[PET-OMAD-S (machine-learned potential)] LaSc2InN4 [I4/mmm]: volume per atom = 13.4 Å3/atom
[HSEsol] Be2ZnCdSe4 [Pc]: volume per atom = 20.4 Å3/atom